Simulation summary

1. orthorhombic Ba3Al2Sb4 (Pnma), temperature: 900, doping: 19: r²SCAN Fermi surface complexity factor at an electron concentration of 10¹⁹ cm⁻³ and 900 K 0.7, ratio of the maximum n-type power factor along the best axis to the worst-axis power factor at the same carrier concentration and 900 K 1.9, N_v*K* for 10¹⁹ holes/cm³ at T = 900 K 0.7, p-type power factor anisotropy at 900 K (best-axis peak over worst-axis value at the same doping) 9.0, two-signed Seebeck coefficient S (T = 900 K) -36 μV/K